DFT results

PET-MAD-S 1.6 (machine-learned potential) gives rhombohedral cadmium zinc telluride Cd2Zn5Te7 in R3m (remark: without LO-TO splitting) a highest optical phonon frequency at Γ of 201 cm^-1.
PBEsol predicts that YBi3O4Se2 in Amm2 (+1% biaxial strain in the (001) plane, other dimensions held) has an E_strain of 2.660 meV/atom and a mean biaxial stress (tension positive) of 2.326 GPa.
LDA gives MgAgAs-type TiPtGe a calculated band gap Eg of 0.85 eV.
LDA predicts that rhombohedral barium aluminum arsenide BaAl2As2 in R-3m (using the BaGa2As2 cell parameters) has a density of states N(E) averaged over approximately EF ± 0.2 eV of 0.104 states/eV per atom.
r2SCAN gives trigonal HfNbSi2C4 in P3m1 (-2.25% biaxial strain in (0001), no Poisson relaxation) a density of states N(E) averaged over approximately EF ± 0.2 eV of 0.368 states/eV per atom, an E_strain of 18.05 meV/atom and a mean biaxial stress (tension positive) of -10.63 GPa.
As measured, unstrained Cu2ZnSiS4 (wurtz-stannite, Pmn21) has a smallest direct gap of 3.39 eV (single crystal, E perpendicular to c, extrapolated to 0 K, piezoreflectance). HSE06 gives wurtzite-kesterite Cu2ZnSiS4 (+1.5% equibiaxial strain in (001)) a calculated smallest direct gap of 2.955 eV.
HSEsol gives orthorhombic CsNO2 in Amm2 (remark: doubtful) a hole effective mass mh* harmonically averaged over directions of 2.463 m0.
HSE12s predicts that orthorhombic intermetallic Ca2Cu2In in Immm (using the Ba2Cu2In cell parameters) has a calculated band gap Eg of 0.00 eV.
HSE12s gives tetragonal LaRu2Si2N in I4/mmm (uniaxially strained by -1.5% along [110]) a V/N of 15.6 Å³/atom.
r2SCAN predicts that trigonal tantalum niobium titanium carbide Ta2Nb3TiC6 in P3m1 has an electron-phonon resistivity at 300 K of 25.7 uOhm cm.
rVV10 gives trigonal Ni4BiP3Te4 in P3m1 a bulk elastic modulus of 46 GPa.
WC gives Ti2W2CN in I-4m2 (remark: doubtful: it includes the strain energy of another functional's geometry) a ΔEf of -0.73 eV per atom.
r2SCAN+D3(BJ)-ATM gives trigonal In6N3PAs2 in P31m (under an applied pressure of 8 GPa) a density of states N(E) averaged over approximately EF ± 0.4 eV of 0.119 states/eV per atom.
LDA predicts that MgCdHgSe3 in Cm has a hole effective mass mh* harmonically averaged over directions of 0.146 m0.
HSE06+D3(BJ) predicts that tetragonal ScBiO2I2 in P4mm has a bulk elastic modulus of 46 GPa.
HSE06 gives GeSi2N4 in Fd-3m a calculated smallest direct gap of 4.773 eV.
PBEsol gives Zn3SSeTe in Imm2 (remark: doubtful) a mean electronic dielectric constant ε∞ of 7.681, a mean phonon thermal conductivity κph at a temperature of 300 K of 11.30 W/(m·K), a mean κ_lat of the monoisotopic crystal at T = 300 K of 11.76 W/(m·K) and a n∞ (orientational average) of 2.772.
HSE06 predicts that Rb2SO2F4 in I4/mmm has a calculated band gap Eg of 6.46 eV.
HSE06 gives orthorhombic cobalt bismuth sulfide CoBiS in Pmn21 a bulk elastic modulus of 105 GPa.
LDA predicts that tetragonal scandium tin telluride ScSnTe in P4/nmm (remark: without LO-TO splitting) has a highest optical phonon frequency at Γ of 203 cm^-1.
HISS gives orthorhombic intermetallic Ca2Pd2Sn in Immm a calculated band gap Eg of 0.00 eV.
PBEsol gives Nb2MoAu2 in I4/mmm a calculated band gap Eg of 0.00 eV.
PBEsol+D3 predicts that tetragonal B2PAs in I-42d (uniaxially strained by -3% along [110]) has an E_strain of 13.37 meV/atom and a uniaxial stress (tension positive) of -11.43 GPa.
r2SCAN predicts that Ba3P2S8 in R-3m has a ΔEf of -1.48 eV per atom.
r2SCAN predicts that Al3Rh3Ni2PdZn3 in Imm2 (remark: doubtful: the cell is unstable against strain in DFT) has an arithmetic mean of the Voigt and Reuss shear moduli of 62.14 GPa, a polycrystalline Young's modulus (Hill) of 167.8 GPa, a Poisson's ratio (Voigt–Reuss–Hill average) of 0.350, a polycrystalline longitudinal sound velocity of 5.572 km s⁻¹, a vt (polycrystal) of 2.674 km s⁻¹ and a Debye temperature from elastic constants of 381.8 K.
r2SCAN predicts that M'-YTaO4 in P2/c (-1% biaxial strain in the (010) plane) has a static k value of 15.4.
r2SCAN+SOC gives tetragonal intermetallic Mg3PtCu2 in P4/mmm a V/N of 15.3 Å³/atom.
BEEF-vdW gives tetragonal CsSrH2F in P4/mmm a calculated smallest direct gap of 3.105 eV.
HSE12s predicts that WTiSi2 in P21/m has a calculated band gap Eg of 0.00 eV.
r2SCAN-L gives tetragonal Ga4AlN4As in I-4m2 (under an applied pressure of 5 GPa) a density of states N(E) averaged over approximately EF ± 0.2 eV of 0.075 states/eV per atom.
r2SCAN gives triclinic calcium aluminum cobalt oxide Ca2AlCoO5 in P1 (remark: not the ground state) a theoretical density of 3.929 g/cm^3, an average distance from each atom to its closest neighbor of 1.922 Å, an a of 5.207 Å, a unit cell dimension b of 5.393 Å, a lattice constant c of 8.274 Å and a mean nearest-neighbour (NN) distance of aluminum for a coordination number of 4 of 1.828 Å.
PBEsol gives orthorhombic vanadium molybdenum oxide V2MoO8 in Cmm2 (uniaxially strained by -1% along [001]) (remark: without LO-TO splitting) a highest optical phonon frequency at Γ of 962 cm^-1.